Computed values

| Formula | Theory | Remark | Reaction energy (each species adsorbed separately) [eV] |
|---|---|---|---|
| elementary step CH₃CHO* + * → CH₂CHO* + H* on Mo(110) | r²SCAN+rVV10//rev-vdW-DF2 | not checked against measurements | -0.55 |